Calculated properties

Calculations on an O atom (bonded to 2 In and 2 Zn; 2.92 Å from the defect) at interstitial H (charge -1; as H on metal; nearest metals In at 1.8 Å, In at 1.9 Å, Zn at 2.8 Å, Ga at 2.9 Å and Zn at 3.2 Å) in amorphous InGaZnO_x (In/Ga/Zn molar ratio 5/1/3) with r²SCAN (remark: not checked against measurements; a learned potential made the glass; usually not the lowest form at this charge; without the cell's charged background, about 0.2 eV higher per unit of positive charge; with the core hole its sign may differ) yield a ΔEB(O 1s, initial state) with respect to the pristine-film O average of 0.07 eV and an initial-state oxygen 1s core-electron binding energy minus that of the same atom without the defect of 0.20 eV.
With r²SCAN, we obtain for an O atom (bonded to 3 In and 1 Zn; 3.88 Å from the defect) at an O vacancy holding one H (charge +1; as H on metal; the missing O was bonded to 2 In and 1 Ga; nearest metals Ga at 1.8 Å, In at 2.2 Å, In at 2.3 Å, In at 3.6 Å and Ga at 3.7 Å) in amorphous InGaZnO_x (In/Ga/Zn molar ratio 3/2/1) (remark: not checked against measurements; a learned potential made the glass; without the cell's charged background, about 0.2 eV higher per unit of positive charge; with the core hole its sign may differ) a ΔEB(O 1s, initial state) with respect to the pristine-film O average of 0.16 eV and an initial-state oxygen 1s core-electron binding energy minus that of the same atom without the defect of 0.04 eV.
Calculations on an O atom (bonded to 1 In and 3 Ga; to 3 Ga without the defect; 3.38 Å from the defect) at an O vacancy (charge 0; the missing O was bonded to 1 In and 2 Ga; nearest metals Ga at 1.5 Å, Ga at 1.7 Å, In at 2.3 Å, In at 3.5 Å and In at 3.6 Å) in amorphous In-Ga oxide (In:Ga = 1:1) with r²SCAN (remark: not checked against measurements; a learned potential made the glass; with the core hole its sign may differ) yield a ΔEB(O 1s, initial state) with respect to the pristine-film O average of -0.02 eV and an initial-state oxygen 1s core-electron binding energy minus that of the same atom without the defect of 0.17 eV.
Calculations on an O atom (bonded to 3 Ga; 2.84 Å from the defect) at interstitial H (charge -1; as H on metal; nearest metals Ga at 1.6 Å, Zn at 2.4 Å, Ga at 2.8 Å, Zn at 2.9 Å and Ga at 3.0 Å) in amorphous InGaZnO_x (In/Ga/Zn molar ratio 1/4/1) with r²SCAN (remark: not checked against measurements; a learned potential made the glass; usually not the lowest form at this charge; without the cell's charged background, about 0.2 eV higher per unit of positive charge; with the core hole its sign may differ) yield a ΔEB(O 1s, initial state) with respect to the pristine-film O average of 0.02 eV and an initial-state oxygen 1s core-electron binding energy minus that of the same atom without the defect of -0.06 eV.
With r²SCAN, we obtain for an O atom (bonded to 2 Ga and 2 Zn; to 2 Ga and 1 Zn without the defect; 3.00 Å from the defect) at an O vacancy (charge +2; the missing O was bonded to 2 Ga and 1 Zn; nearest metals Ga at 2.0 Å, Ga at 2.1 Å, Zn at 2.1 Å, Ga at 2.2 Å and Ga at 3.2 Å) in amorphous GaZnO_x (Ga/Zn = 1/1) (remark: not checked against measurements; a learned potential made the glass; includes a lasting rearrangement of the glass; without the cell's charged background, about 0.2 eV higher per unit of positive charge; with the core hole its sign may differ) a ΔEB(O 1s, initial state) with respect to the pristine-film O average of 0.33 eV and an initial-state oxygen 1s core-electron binding energy minus that of the same atom without the defect of 0.24 eV.
With r²SCAN, we obtain for an O atom (bonded to 3 In and 1 Zn; 3.06 Å from the defect) at an O vacancy with one H 2.2 Å away (charge -1; as H on metal; the missing O was bonded to 2 In and 2 Ga; the metals nearest to the vacant site are In at 1.5 Å, Zn at 1.7 Å, In at 2.3 Å, Ga at 2.8 Å and Ga at 3.7 Å) in amorphous InGaZnO_x (In/Ga/Zn molar ratio 4/2/3) (remark: not checked against measurements; a learned potential made the glass; metals trap two of the electrons, and in HSE06 such forms are almost never as stable as charge +1; without the cell's charged background, about 0.2 eV higher per unit of positive charge; with the core hole its sign may differ) a ΔEB(O 1s, initial state) with respect to the pristine-film O average of 0.05 eV and an initial-state oxygen 1s core-electron binding energy minus that of the same atom without the defect of 0.09 eV.
Calculations on an O atom (bonded to 1 Ga and 3 Zn; 3.91 Å from the defect) at interstitial H (charge +1; as a hydroxyl; nearest metals Zn at 2.3 Å, Ga at 2.4 Å, Zn at 2.5 Å, Ga at 2.6 Å and Zn at 3.1 Å) in amorphous InGaZnO_x (In/Ga/Zn molar ratio 1/1/4) with r²SCAN (remark: not checked against measurements; a learned potential made the glass; includes a lasting rearrangement of the glass; without the cell's charged background, about 0.2 eV higher per unit of positive charge; with the core hole its sign may differ) yield a ΔEB(O 1s, initial state) with respect to the pristine-film O average of 0.26 eV and an initial-state oxygen 1s core-electron binding energy minus that of the same atom without the defect of 0.02 eV.
With r²SCAN, we obtain for an O atom (bonded to 4 In; 3.96 Å from the defect) at an O vacancy holding two H (charge +2; as one H on metal and a hydroxyl; the missing O was bonded to 3 In; nearest metals In at 2.2 Å, In at 2.3 Å, In at 2.4 Å, In at 3.2 Å and In at 3.2 Å) in In2O3 with an amorphous structure (remark: not checked against measurements; a learned potential made the glass; without the cell's charged background, about 0.2 eV higher per unit of positive charge; with the core hole its sign may differ) a ΔEB(O 1s, initial state) with respect to the pristine-film O average of 0.29 eV and an initial-state oxygen 1s core-electron binding energy minus that of the same atom without the defect of 0.11 eV.
Calculations on an O atom (bonded to 1 In and 3 Zn; to 1 In and 2 Zn without the defect; 3.36 Å from the defect) at an O vacancy with one H 3.6 Å away (charge -1; as H on metal; the missing O was bonded to 1 In and 3 Zn; the metals nearest to the vacant site are In at 2.0 Å, Zn at 2.1 Å, In at 2.4 Å, In at 2.6 Å and Zn at 3.1 Å) in amorphous InZnO_x (In/Zn = 1/1) with r²SCAN (remark: not checked against measurements; a learned potential made the glass; it may ionize in a larger cell; metals trap two of the electrons, and in HSE06 such forms are almost never as stable as charge +1; without the cell's charged background, about 0.2 eV higher per unit of positive charge; with the core hole its sign may differ) yield a ΔEB(O 1s, initial state) with respect to the pristine-film O average of -0.62 eV and an initial-state oxygen 1s core-electron binding energy minus that of the same atom without the defect of -0.26 eV.
Calculations on an O atom (bonded to 1 In, 1 Ga and 1 Zn; 3.23 Å from the defect) at interstitial H (charge -1; as a hydroxyl; nearest metals Ga at 2.5 Å, In at 2.7 Å, In at 2.8 Å, In at 3.0 Å and Ga at 3.0 Å) in amorphous InGaZnO_x (In/Ga/Zn molar ratio 2/3/1) with r²SCAN (remark: not checked against measurements; a learned potential made the glass; it may ionize in a larger cell; metals trap two of the electrons, and in HSE06 such forms are almost never as stable as charge +1; without the cell's charged background, about 0.2 eV higher per unit of positive charge; with the core hole its sign may differ) yield a ΔEB(O 1s, initial state) with respect to the pristine-film O average of -0.09 eV and an initial-state oxygen 1s core-electron binding energy minus that of the same atom without the defect of 0.33 eV.
Calculations on an O atom (bonded to 2 In and 1 Ga; to 1 In and 2 Ga without the defect; 1.54 Å from the defect) at an O vacancy holding two H (charge +2; as one H on metal and a hydroxyl; the missing O was bonded to 2 In and 1 Ga; nearest metals Ga at 1.9 Å, In at 2.3 Å, In at 2.4 Å, In at 3.4 Å and Ga at 3.5 Å) in amorphous InGaO_x (In/Ga = 1/2) with r²SCAN (remark: not checked against measurements; a learned potential made the glass; includes a lasting rearrangement of the glass; without the cell's charged background, about 0.2 eV higher per unit of positive charge; with the core hole its sign may differ) yield a ΔEB(O 1s, initial state) with respect to the pristine-film O average of 0.26 eV and an initial-state oxygen 1s core-electron binding energy minus that of the same atom without the defect of 0.93 eV.
With r²SCAN, we obtain for an O atom (bonded to 3 Ga; 3.97 Å from the defect) at an O vacancy holding two H (charge +2; as one H on metal and a hydroxyl; the missing O was bonded to 3 Ga; nearest metals Ga at 1.8 Å, Ga at 1.8 Å, Ga at 2.3 Å, Ga at 2.9 Å and Ga at 3.3 Å) in Ga2O3 with an amorphous structure (remark: not checked against measurements; a learned potential made the glass; without the cell's charged background, about 0.2 eV higher per unit of positive charge; with the core hole its sign may differ) a ΔEB(O 1s, initial state) with respect to the pristine-film O average of 0.75 eV and an initial-state oxygen 1s core-electron binding energy minus that of the same atom without the defect of -0.04 eV.
Calculations on an O atom (bonded to 3 In and 1 Zn; 3.59 Å from the defect) at interstitial H (charge -1; as a hydroxyl; nearest metals Zn at 2.5 Å, In at 2.7 Å, Zn at 2.7 Å, Zn at 2.8 Å and In at 3.1 Å) in amorphous InGaZnO_x (In/Ga/Zn molar ratio 2/1/3) with r²SCAN (remark: not checked against measurements; a learned potential made the glass; metals trap two of the electrons, and in HSE06 such forms are almost never as stable as charge +1; includes a lasting rearrangement of the glass; without the cell's charged background, about 0.2 eV higher per unit of positive charge; with the core hole its sign may differ) yield a ΔEB(O 1s, initial state) with respect to the pristine-film O average of -0.44 eV and an initial-state oxygen 1s core-electron binding energy minus that of the same atom without the defect of 0.02 eV.
With r²SCAN, we obtain for an O atom (bonded to 4 In; 3.80 Å from the defect) at interstitial H (charge +1; as a hydroxyl; nearest metals In at 2.4 Å, In at 2.6 Å, In at 2.6 Å, In at 2.8 Å and In at 2.9 Å) in amorphous InGaO_x (In/Ga = 3/1) (remark: not checked against measurements; a learned potential made the glass; without the cell's charged background, about 0.2 eV higher per unit of positive charge; with the core hole its sign may differ) a ΔEB(O 1s, initial state) with respect to the pristine-film O average of 0.30 eV and an initial-state oxygen 1s core-electron binding energy minus that of the same atom without the defect of 0.04 eV.
Calculations on an O atom (bonded to 3 Ga; 3.92 Å from the defect) at interstitial H (charge -1; as H on metal; nearest metals Ga at 1.6 Å, Ga at 1.6 Å, Ga at 2.9 Å, Ga at 3.0 Å and Ga at 3.3 Å) in amorphous GaZnO_x (Ga/Zn = 5/1) with r²SCAN (remark: not checked against measurements; a learned potential made the glass; usually not the lowest form at this charge; without the cell's charged background, about 0.2 eV higher per unit of positive charge; with the core hole its sign may differ) yield a ΔEB(O 1s, initial state) with respect to the pristine-film O average of -0.07 eV and an initial-state oxygen 1s core-electron binding energy minus that of the same atom without the defect of 0.01 eV.
With r²SCAN, we obtain for an O atom (bonded to 2 In, 1 Ga and 2 Zn; 2.91 Å from the defect) at an O vacancy (charge 0; the missing O was bonded to 2 In and 2 Zn; nearest metals Zn at 1.4 Å, Zn at 1.5 Å, In at 2.4 Å, In at 2.6 Å and Zn at 3.6 Å) in amorphous InGaZnO_x (In/Ga/Zn molar ratio 3/1/1) (remark: not checked against measurements; a learned potential made the glass; with the core hole its sign may differ) a ΔEB(O 1s, initial state) with respect to the pristine-film O average of -0.23 eV and an initial-state oxygen 1s core-electron binding energy minus that of the same atom without the defect of -0.03 eV.
With r²SCAN, we obtain for an O atom (of a hydroxyl; neighbours Zn at 1.97 Å (which has 5 O), In at 2.18 Å (5 O); H at 0.974 Å; 0.97 Å from the defect) at interstitial H (charge -1; as a hydroxyl; nearest metals Zn at 2.5 Å, In at 2.6 Å, In at 2.6 Å, In at 2.7 Å and In at 3.1 Å) in amorphous InZnO_x (In/Zn = 5/1) (remark: not checked against measurements; a learned potential made the glass; it may ionize in a larger cell; metals trap two of the electrons, and in HSE06 such forms are almost never as stable as charge +1; includes a lasting rearrangement of the glass; without the cell's charged background, about 0.2 eV higher per unit of positive charge; with the core hole its sign may differ) a ΔEB(O 1s, initial state) with respect to the pristine-film O average of 0.00 eV and an initial-state oxygen 1s core-electron binding energy minus that of the same atom without the defect of 0.41 eV.
With r²SCAN, we obtain for an O atom (bonded to 1 In and 2 Zn; to 2 In and 1 Zn without the defect; 3.78 Å from the defect) at interstitial H (charge +1; as a hydroxyl; nearest metals Zn at 2.4 Å, Zn at 2.4 Å, Zn at 2.5 Å, In at 2.7 Å and Zn at 2.8 Å) in amorphous InGaZnO_x (In/Ga/Zn molar ratio 1/1/2) (remark: not checked against measurements; a learned potential made the glass; includes a lasting rearrangement of the glass; without the cell's charged background, about 0.2 eV higher per unit of positive charge; with the core hole its sign may differ) a ΔEB(O 1s, initial state) with respect to the pristine-film O average of -0.85 eV and an initial-state oxygen 1s core-electron binding energy minus that of the same atom without the defect of -0.01 eV.
Calculations on an O atom (bonded to 3 In and 1 Ga; 3.72 Å from the defect) at interstitial H (charge +1; as a hydroxyl; nearest metals In at 2.5 Å, In at 2.5 Å, In at 2.8 Å, In at 3.0 Å and In at 3.1 Å) in amorphous InGaO_x (In/Ga = 2/1) with r²SCAN (remark: not checked against measurements; a learned potential made the glass; without the cell's charged background, about 0.2 eV higher per unit of positive charge; with the core hole its sign may differ) yield a ΔEB(O 1s, initial state) with respect to the pristine-film O average of 0.06 eV and an initial-state oxygen 1s core-electron binding energy minus that of the same atom without the defect of 0.11 eV.
With r²SCAN, we obtain for an O atom (bonded to 3 In; 2.70 Å from the defect) (the higher in shift of 2 such) at an O vacancy with one H 2.1 Å away (charge -1; as H on metal; the missing O was bonded to 3 In and 1 Zn; the metals nearest to the vacant site are In at 1.6 Å, In at 1.8 Å, Zn at 2.4 Å, In at 2.8 Å and In at 3.5 Å) in amorphous InGaZnO_x (In/Ga/Zn molar ratio 10/1/1) (remark: not checked against measurements; a learned potential made the glass; it may ionize in a larger cell; metals trap two of the electrons, and in HSE06 such forms are almost never as stable as charge +1; without the cell's charged background, about 0.2 eV higher per unit of positive charge; with the core hole its sign may differ) a ΔEB(O 1s, initial state) with respect to the pristine-film O average of 0.08 eV and an initial-state oxygen 1s core-electron binding energy minus that of the same atom without the defect of 0.09 eV.
With r²SCAN, we obtain for an O atom (bonded to 1 In and 2 Zn; to 2 In and 2 Zn without the defect; 2.80 Å from the defect) at an O vacancy holding one H (charge -1; as H on metal; the missing O was bonded to 3 In and 1 Zn; nearest metals Zn at 1.8 Å, In at 1.9 Å, Zn at 2.0 Å, In at 2.8 Å and In at 3.7 Å) in amorphous In-Zn oxide (In:Zn = 1:3) (remark: not checked against measurements; a learned potential made the glass; it may ionize in a larger cell; metals trap two of the electrons, and in HSE06 such forms are almost never as stable as charge +1; includes a lasting rearrangement of the glass; without the cell's charged background, about 0.2 eV higher per unit of positive charge; with the core hole its sign may differ) a ΔEB(O 1s, initial state) with respect to the pristine-film O average of -0.19 eV and an initial-state oxygen 1s core-electron binding energy minus that of the same atom without the defect of -0.36 eV.
With r²SCAN, we obtain for an O atom (bonded to 1 In, 1 Ga and 2 Zn; 3.09 Å from the defect) at an O vacancy with one H 2.7 Å away (charge -1; as H on metal; the missing O was bonded to 2 In and 2 Zn; the metals nearest to the vacant site are In at 1.7 Å, Zn at 1.9 Å, In at 2.0 Å, Zn at 2.7 Å and Ga at 3.6 Å) in amorphous InGaZnO_x (In/Ga/Zn molar ratio 5/1/6) (remark: not checked against measurements; a learned potential made the glass; it may ionize in a larger cell; metals trap two of the electrons, and in HSE06 such forms are almost never as stable as charge +1; without the cell's charged background, about 0.2 eV higher per unit of positive charge; with the core hole its sign may differ) a ΔEB(O 1s, initial state) with respect to the pristine-film O average of 0.86 eV and an initial-state oxygen 1s core-electron binding energy minus that of the same atom without the defect of -0.03 eV.
Calculations on an O atom (bonded to 2 Ga and 2 Zn; to 2 Ga and 1 Zn without the defect; 3.75 Å from the defect) at an O vacancy with one H 2.0 Å away (charge -1; as H on metal; the missing O was bonded to 2 Ga and 2 Zn; the metals nearest to the vacant site are Ga at 1.5 Å, Zn at 1.6 Å, Ga at 2.0 Å, Zn at 2.7 Å and Zn at 2.8 Å) in amorphous Ga-Zn oxide (Ga:Zn = 2:1) with r²SCAN (remark: not checked against measurements; a learned potential made the glass; metals trap two of the electrons; without the cell's charged background, about 0.2 eV higher per unit of positive charge; with the core hole its sign may differ) yield a ΔEB(O 1s, initial state) with respect to the pristine-film O average of -0.04 eV and an initial-state oxygen 1s core-electron binding energy minus that of the same atom without the defect of -0.28 eV.
With r²SCAN, we obtain for an O atom (bonded to 1 In and 2 Zn; 2.81 Å from the defect) at an O vacancy holding two H (charge +2; as one H on metal and a hydroxyl; the missing O was bonded to 2 In and 1 Zn; nearest metals In at 1.8 Å, Zn at 2.5 Å, Zn at 2.7 Å, In at 2.8 Å and Zn at 3.2 Å) in amorphous InGaZnO_x (In/Ga/Zn molar ratio 2/1/2) (remark: not checked against measurements; a learned potential made the glass; the structure isn't a minimum in HSE06; includes a lasting rearrangement of the glass; without the cell's charged background, about 0.2 eV higher per unit of positive charge; with the core hole its sign may differ) a ΔEB(O 1s, initial state) with respect to the pristine-film O average of 0.31 eV and an initial-state oxygen 1s core-electron binding energy minus that of the same atom without the defect of 0.07 eV.
With r²SCAN, we obtain for an O atom (neighbours Ga at 1.80 Å (which has 4 O), Zn at 1.90 Å (4 O), Zn at 1.98 Å (4 O); 3.23 Å from the defect) at an O vacancy holding one H (charge +1; as H on metal; the missing O was bonded to 2 Ga and 1 Zn; nearest metals Ga at 2.1 Å, Zn at 2.3 Å, Ga at 2.4 Å, Ga at 3.0 Å and Zn at 3.2 Å) in amorphous GaZnO_x (Ga/Zn = 1/2) (remark: not checked against measurements; a learned potential made the glass; includes a lasting rearrangement of the glass; without the cell's charged background, about 0.2 eV higher per unit of positive charge; with the core hole its sign may differ) a ΔEB(O 1s, initial state) with respect to the pristine-film O average of -0.68 eV and an initial-state oxygen 1s core-electron binding energy minus that of the same atom without the defect of -1.34 eV.
Calculations on an O atom (bonded to 3 Ga; 2.73 Å from the defect) at an O vacancy (charge 0; the missing O was bonded to 3 Ga; nearest metals Ga at 1.5 Å, Ga at 1.6 Å, Ga at 2.1 Å, Ga at 3.3 Å and Ga at 3.4 Å) in amorphous InGaO_x (In/Ga = 1/5) with r²SCAN (remark: not checked against measurements; a learned potential made the glass; with the core hole its sign may differ) yield a ΔEB(O 1s, initial state) with respect to the pristine-film O average of 0.25 eV and an initial-state oxygen 1s core-electron binding energy minus that of the same atom without the defect of -0.30 eV.
Calculations on an O atom (bonded to 2 In, 1 Ga and 1 Zn; 2.72 Å from the defect) at an O vacancy holding one H (charge -1; as H on metal; the missing O was bonded to 3 In and 1 Zn; nearest metals In at 1.7 Å, Zn at 1.7 Å, In at 2.1 Å, In at 2.5 Å and Ga at 3.6 Å) in InGaZnO4 with an amorphous structure with r²SCAN (remark: not checked against measurements; a learned potential made the glass; it may ionize in a larger cell; metals trap two of the electrons, and in HSE06 such forms are almost never as stable as charge +1; without the cell's charged background, about 0.2 eV higher per unit of positive charge; with the core hole its sign may differ) yield a ΔEB(O 1s, initial state) with respect to the pristine-film O average of -0.06 eV and an initial-state oxygen 1s core-electron binding energy minus that of the same atom without the defect of 0.26 eV.
Calculations on an O atom (bonded to 3 In and 1 Ga; 3.87 Å from the defect) at interstitial H (charge -1; as a hydroxyl; nearest metals In at 2.6 Å, Ga at 2.7 Å, In at 2.8 Å, Ga at 2.8 Å and In at 2.8 Å) in amorphous In-Ga-Zn oxide (In:Ga:Zn = 2:2:1) with r²SCAN (remark: not checked against measurements; a learned potential made the glass; metals trap two of the electrons, and in HSE06 such forms are almost never as stable as charge +1; includes a lasting rearrangement of the glass; without the cell's charged background, about 0.2 eV higher per unit of positive charge; with the core hole its sign may differ) yield a ΔEB(O 1s, initial state) with respect to the pristine-film O average of 0.09 eV and an initial-state oxygen 1s core-electron binding energy minus that of the same atom without the defect of 0.18 eV.
Calculations on an O atom (bonded to 2 In and 1 Ga; 3.74 Å from the defect) at interstitial H (charge -1; as a hydroxyl; nearest metals In at 2.4 Å, Ga at 2.5 Å, In at 2.5 Å, In at 2.6 Å and Zn at 2.7 Å) in amorphous InGaZnO_x (In/Ga/Zn molar ratio 4/1/1) with r²SCAN (remark: not checked against measurements; a learned potential made the glass; it may ionize in a larger cell; metals trap two of the electrons, and in HSE06 such forms are almost never as stable as charge +1; includes a lasting rearrangement of the glass; without the cell's charged background, about 0.2 eV higher per unit of positive charge; with the core hole its sign may differ) yield a ΔEB(O 1s, initial state) with respect to the pristine-film O average of -0.03 eV and an initial-state oxygen 1s core-electron binding energy minus that of the same atom without the defect of 0.05 eV.
With r²SCAN, we obtain for an O atom (bonded to 2 In and 2 Zn; 3.08 Å from the defect) at an O vacancy with one H 2.9 Å away (charge -1; as H on metal; the missing O was bonded to 4 Zn; the metals nearest to the vacant site are Zn at 1.5 Å, Zn at 1.6 Å, Zn at 1.8 Å, Zn at 2.3 Å and Zn at 3.2 Å) in amorphous InZnO_x (In/Zn = 1/2) (remark: not checked against measurements; a learned potential made the glass; it may ionize in a larger cell; metals trap two of the electrons, and in HSE06 such forms are almost never as stable as charge +1; without the cell's charged background, about 0.2 eV higher per unit of positive charge; with the core hole its sign may differ) a ΔEB(O 1s, initial state) with respect to the pristine-film O average of -0.42 eV and an initial-state oxygen 1s core-electron binding energy minus that of the same atom without the defect of -0.07 eV.
Calculations on an O atom (bonded to 3 In and 1 Zn; 3.11 Å from the defect) at an O vacancy with one H 4.0 Å away (charge -1; as H on metal; the missing O was bonded to 2 In and 2 Zn; the metals nearest to the vacant site are In at 1.3 Å, In at 1.7 Å, In at 2.8 Å, Zn at 3.8 Å and Ga at 3.8 Å) in amorphous In-Ga-Zn oxide (In:Ga:Zn = 3:1:2) with r²SCAN (remark: not checked against measurements; a learned potential made the glass; metals trap two of the electrons, and in HSE06 such forms are almost never as stable as charge +1; without the cell's charged background, about 0.2 eV higher per unit of positive charge; with the core hole its sign may differ) yield a ΔEB(O 1s, initial state) with respect to the pristine-film O average of -0.21 eV and an initial-state oxygen 1s core-electron binding energy minus that of the same atom without the defect of -0.14 eV.
With r²SCAN, we obtain for an O atom (bonded to 4 Zn; 3.52 Å from the defect) at an O vacancy (charge +2; the missing O was bonded to 1 In and 3 Zn; nearest metals Zn at 1.9 Å, Zn at 2.3 Å, Zn at 2.4 Å, In at 2.5 Å and In at 3.3 Å) in amorphous InZnO_x (In/Zn = 2/1) (remark: not checked against measurements; a learned potential made the glass; without the cell's charged background, about 0.2 eV higher per unit of positive charge; with the core hole its sign may differ) a ΔEB(O 1s, initial state) with respect to the pristine-film O average of 0.28 eV and an initial-state oxygen 1s core-electron binding energy minus that of the same atom without the defect of 0.40 eV.